First-principles data

Formula	Space group	Case	Theory	Remark	Work function φ [eV]	experiment
titanium niobium germanide TiNbGe₂	Cmmm, no. 65	(010) surface plane, 7.0 Å thick	PBEsol	-	4.04	-
HfZrC2	P4/mmm	(110) surface, 4.6 Å film	PBEsol	-	3.11	-
ZrPtS₂Se₂	-	point defect Cl_Se (next to 1 Pt and 2 Zr) in a sheet, 25% Cl doping	SCAN	doubtful	6.02	-
4H-Cu	-	(0001) surface plane, 6.2 Å thick	MS2	doubtful: the k-mesh, or the interpolation on it, may be too coarse	4.86	Cu (Fm-3m): work function = 4.48 eV
silver antimonide Ag₃Sb	Pmmn, no. 59	(100) surface plane, 4.8 Å thick	PBE+D3(BJ)	-	4.26	-
Ti₂CN	P4/mmm, no. 123	(110) surface plane, 6.4 Å thick	LDA	-	3.79	-
Bi2Te3-type In₂Te₃	R3̄m, no. 166	nanosheet, layer count 3	r2SCAN+D4	-	5.52	-
alpha-Sn	Fd-3m	(110) surface, 18.8 Å film, hydrogen-capped	r2SCAN	-	4.60	-
La3Ga	Pm-3m	(111) surface, 11.4 Å film	PBE	-	2.98	-
zirconium titanium cobalt silicide ZrTiCoSi₂	I4̄m2, no. 119	(100) surface plane, 3.8 Å thick	revPBE	-	3.21	-
Ni-Mn-Ga compound Ni₂MnGa	-	(100) thin film, film thickness ca. 8 Å, Miller indices {110} in the underlying tetragonal lattice, Re substitution at the outermost Mn positions	PBEsol	-	4.99	-
Cr-Co-Al compound Cr₂CoAl	F4̄3m, no. 216	(110) surface plane, 8.1 Å thick	PBEsol	doubtful	4.76	-
scandium niobium silicide ScNbSi₂	Pmc2₁, no. 26	(010) surface plane, 5.2 Å thick	PBE	-	3.96	-
WGeSi	Cmcm	(001) surface, 7.0 Å film	PBE	-	4.36	-
ordered LiMg₀.₅Cd₀.₅	Fm3̄m, no. 225	(110) surface plane, 11.8 Å thick	PBE	-	3.67	-
ordered Sr₀.₅Ca₀.₅Mg₂	P6₃mc, no. 186	(101̄0) surface plane, 5.5 Å thick	PBEsol	-	2.87	-
NbPSe	Immm, no. 71	(100) surface plane, 6.9 Å thick	PBE	-	4.91	-
sodium oxide NaO₂	Pnnm, no. 58	(010) surface plane, 13.9 Å thick	r2SCAN	-	5.08	-
zinc-blende NbN	F4̄3m, no. 216	(110) surface plane, 13.5 Å thick	r2SCAN	-	3.98	NbN (phase not stated): work function = 3.92 eV
Co-Fe compound CoFe	-	(110) thin film, ≈10-Å-thick layer	r2SCAN	-	4.98	-
α-MoSi₂	-	(001) surface plane, 15.7 Å thick	WC	-	4.49	MoSi2 (I4/mmm): work function = 4.73 eV
IrPtSi2	Pmn21	(100) surface, 7.1 Å film	WC	-	4.95	-
Fe2CoNi	P4/mmm	(110) surface, 4.1 Å film	PBE	-	4.74	-
Fe-Pt-Pd compound Fe₂PtPd	Pmmm, no. 47	(110) surface plane, 8.7 Å thick	PBEsol	-	5.02	-
1T-TiSe₂	-	nanosheet, layer count 3	optB88-vdW	-	5.62	-
Ta-W compound TaW	Cmmm, no. 65	(010) surface plane, 4.6 Å thick	PBE	-	4.69	-
Ni3Ga4	C2/m	(001) surface, 9.3 Å film	PBE	-	4.37	-
NiAs-type MnSb	P6₃/mmc, no. 194	(101̄0) surface plane, 10.6 Å thick	PBE	-	4.56	-
tin hydride Sn₃H	-	nanosheet, Cl-terminated in place of the outermost H	PBE	-	6.11	-
Ba-Zn-Sn compound BaZn₂Sn₂	-	(100) thin film, ≈7-Å-thick layer	WC	-	3.63	-
WMoGeSi₃	Amm2, no. 38	(010) surface plane, 9.1 Å thick	RPBE	-	4.04	-
δ-TiH₂	Fm3̄m, no. 225	(110) surface plane, 10.8 Å thick	RPBE	-	2.54	-